{"formula": "barium platinum antimonide BaPtSb", "sg": "P-6m2, hexagonal", "xc": "DFT-r2SCAN", "plasma energy ħω_p along a [eV]": 5.1, "plasma energy along the c axis [eV]": 1.6}
{"formula": "zirconium titanium oxide Zr2TiO6", "sg": "P4_2/mnm, tetragonal", "case": "p-type transport", "xc": "r2SCAN + spin-orbit coupling", "thermoelectric power at 900 K and a carrier density of 1e+18 cm⁻³ [uV/K]": 723, "thermoelectric power at 900 K and a carrier density of 1e+19 cm⁻³ [uV/K]": 525, "thermoelectric power at 900 K and a carrier density of 1e+20 cm⁻³ [uV/K]": 328, "thermoelectric power at 900 K and a carrier density of 1e+21 cm⁻³ [uV/K]": 148}
{"formula": "SnCdCu2TeSe3", "sg": "Cm, monoclinic", "xc": "r2SCAN + spin-orbit coupling", "remark": "The undoped crystal's own electrons and holes change the coefficient by 10 μV/K or more up to 10¹⁹ per cm³ at 300 K, up to 10²⁰ at 600 K and up to 10²⁰ at 900 K, and the second set's often at heavier doping and lower temperature too. Those values, of which some even have their sign reversed, hang on the gap, and on giving electrons and holes the same relaxation time. r2SCAN usually makes a gap too narrow. HSE06 gives these bands a gap of 0.53 eV", "σ/τ at zero doping and T = 300 K [×10¹⁸ per Ω m s]": 0.45, "σ/τ at zero doping and T = 600 K [×10¹⁸ per Ω m s]": 1.4, "σ/τ at zero doping and T = 900 K [×10¹⁸ per Ω m s]": 3.2}
{"formula": "Bi2GeO5", "sg": "Cmc2_1, orthorhombic", "case": "p-type transport", "xc": "r2SCAN + spin-orbit coupling", "thermoelectric power at 900 K and a carrier density of 1e+18 cm⁻³ [uV/K]": 795, "thermoelectric power at 900 K and a carrier density of 1e+19 cm⁻³ [uV/K]": 597, "thermoelectric power at 900 K and a carrier density of 1e+20 cm⁻³ [uV/K]": 400, "thermoelectric power at 900 K and a carrier density of 1e+21 cm⁻³ [uV/K]": 210}